DFT results

compound  space group  case  theory  result
NaTaN2  I-42d, #122  Si substitutional on N, 1 of 16 replaced  r2SCAN  lattice constant a 5.412 Å; lattice constant c 8.920 Å; mean distance from the doped site to its 2 nearest neighbours 2.487 Å; change in volume per atom 4.624 %
TiRuRhIn  F-43m  -  OFR2  density of states within about 0.4 eV of the Fermi level 0.262 states/eV per atom
CsRbBr2F2 (1 1 0)  I4mm, #107  11.8 Å thick layer  r2SCAN+SOC  calculated band gap 2.88 eV
PbHgZn2Te4  Pmm2, #25  neutral Te vacancy (next to 1 Hg, 1 Pb and 2 Zn), 32-atom simulation cell, with respect to the elemental phases  PET-OMat-S (machine-learned potential)  formation energy 0.99 eV